Simulation summary

V_Si near the interface of HfO₂/SiO₂ on Si(001), in Si, 3.0 Å from interface 1 (upper Si(001) face in contact with SiO₂), site coordinated by 4 Si / DFT-HSE06 (remark: one site in one model; this method missed its lab check) / a_iso (29Si, atom with the most spin, q = +1): -301.2 MHz
Si vacancy with added H near the interface of pseudomorphic Si0.75Ge0.25 on Si(001), Si side of interface 1, d = 3.4 Å / DFT-HSE06 (remark: one site in one model; this method missed its lab check) / a_iso (29Si, atom with the most spin, q = 0): -287.9 MHz
interstitial B near the interface of SiO2 on Si3N4, 1.1 Å into the amorphous Si3N4 from interface 2, bonded to 1 N + 2 O at charge +3, bonded to 1 N + 1 O + 1 Si at charge -1 / DFT-HSE06 (remark: one site in one model; its rebonding leaves an atom further out short of a bond; the defect moves or rebonds away from this site; this method missed its lab check) / a_iso (29Si, atom with the most spin, q = +2): -869.3 MHz
O vacancy with added F near the interface of monoclinic HfO₂(001) on amorphous SiO₂, 0.5 Å from interface 2 in m-HfO₂ / DFT-HSE06 (remark: one site in one model; this method missed its lab check) / a_iso (29Si, atom with the most spin, q = -2): -128.8 MHz
interstitial H near the interface of SiO2 on Si(001) (model 2), 7.0 Å into the Si from interface 2, bonded to 2 Si at charge +1, bonded to 1 Si at charge -1 / DFT-HSE06 (remark: one site in one model; this method missed its lab check) / a_iso (29Si, atom with the most spin, q = 0): -123.8 MHz
Si on C's site near the interface of SiO2 on 4H-SiC(11-20), 3.8 Å into the 4H-SiC from interface 1, at a site bonded to 4 Si / DFT-HSE06 (remark: one site in one model; this method missed its lab check) / a_iso (29Si, atom with the most spin, q = +2): 0.4 MHz